First-principles data

PtGe2Te2I2Br2 (space group P-3m1), Cu on Ge's site / a hydrogen-like model (on r2SCAN+rVV10's band mass) (remark: a hydrogen-like estimate) / Cu's acceptor level above the valence-band top 0.03 eV / defect's deepest level, from the nearer band edge 0.03 eV